Calculated properties

r2SCAN run on chromium iridium nitride (Cr3IrN) (Pm-3m, #221) finished: states at the Fermi level per eV per atom of its element (Cr 3d) = 0.65, states at the Fermi level per eV per atom of its element (Ir 5d) = 0.56, states at the Fermi level per eV per atom of its element (N 2p) = 0.20
r2SCAN+rVV10 run on AlIn2AsSe3 (Cm, #8) finished: mean Bader basin volume (In) = 21.4 Å³, mean Bader basin volume (Al) = 6.9 Å³, mean Bader basin volume (As) = 35.0 Å³, mean Bader basin volume (Se) = 35.3 Å³
r2SCAN+rVV10 run on C6H4ClN3O4 (P21, #4) finished: field gradient Vzz (Cl) = 36.9 ×10²¹ V/m², field gradient's asymmetry (Cl) = 0.12, quadrupole coupling size (Cl) = 72.8 MHz, highest NQR line (Cl) = 36.5 MHz
r2SCAN+U+rVV10 run on calcium manganese tin chloride (Ca2MnSnCl8) (P2/m, #10) finished: nearest neighbours (Mn–Cl) = 2.54 Å, nearest neighbours (Ca–Cl) = 2.73 Å, nearest neighbours (Sn–Cl) = 2.79 Å
r2SCAN+U run on strontium neodymium titanium oxide (Sr3NdTi4O12) (Pm, #6) finished: energy of formation = -3.48 eV per atom
r2SCAN+rVV10 run on NH4BAsO4F (Cc, #9) finished: elastic constant (C44) = 23.9 GPa, elastic constant (C55) = 24.1 GPa, elastic constant (C66) = 35.8 GPa, elastic constant (C15) = 2.1 GPa, elastic constant (C25) = -1.3 GPa, elastic constant (C35) = -1.3 GPa
r2SCAN run on intermetallic Fe2MoAl (Fm-3m, #225) finished: calculated band gap = 0.00 eV
r2SCAN+rVV10 run on AuC3NH5Cl (P21/m, #11) finished: nearest neighbours (H–C) = 1.09 Å, nearest neighbours (N–C) = 1.16 Å, nearest neighbours (Au–C) = 1.91 Å, nearest neighbours (Au–Cl) = 2.28 Å
r2SCAN run on intermetallic VW6Mo (Cmmm, #65) finished: width of hyperbolic range = 0.00 eV, mean interband ε2 from 800 to 2500 nm = 29
r2SCAN run on Zn2In2Ga (P4/mbm) finished: unscreened plasma energy of free electrons = 8.92 eV, least unscreened plasma energy over polarisations = 8.55 eV, lowest plasmon = 11.83 eV, plasmonic quality −ε1/ε2 at 633 nm = 2.7, sunlight absorbed by an opaque piece = 10 %, daylight through a 10 nm film = 13 %
r2SCAN+U run on Zn2NiMn3O8 (C2/m) finished: electrons per atom (filled shells, O 2p) = 5.2, band centre from the valence band top (filled shells, O 2p) = -4.53 eV
r2SCAN run on intermetallic Mo2Ni6Ir (Fmmm, #69) finished: absorption of a small sphere in water (400 to 700 nm) = 8.9 μm²/μm³, absorption of a small sphere in water (700 to 1350 nm) = 3.3 μm²/μm³
r2SCAN+rVV10 run on thorium diantimonide (ThSb2) (P4/nmm, #129) finished: interband ε2 (0.5 eV) = 26, interband ε2 (0.75 eV) = 19, interband ε2 (1 eV) = 21, interband ε2 (1.25 eV) = 17, interband ε2 (1.5 eV) = 10, interband ε2 (2 eV) = 12
r2SCAN run on intermetallic Ba6In5 (Immm, #71) finished: electrons per atom (filled shells, Ba 5p) = 6.0, band centre from the Fermi level (filled shells, Ba 5p) = -14.28 eV, electrons per atom (filled shells, In 5s) = 1.7, band centre from the Fermi level (filled shells, In 5s) = -5.01 eV, electrons per atom (filled shells, In 5p) = 2.7, band centre from the Fermi level (filled shells, In 5p) = -1.05 eV
r2SCAN run on Sn2ZnPt2NiLa3 (Amm2, #38) finished: states at the Fermi level = 0.64 per eV per atom
r2SCAN run on intermetallic LaAgGa (Pmma, #51) finished: unscreened plasma energy of free electrons = 3.67 eV, least unscreened plasma energy over polarisations = 2.98 eV, lowest plasmon = 11.76 eV, sunlight absorbed by an opaque piece = 45 %, daylight through a 10 nm film = 28 %, width of hyperbolic range = 0.00 eV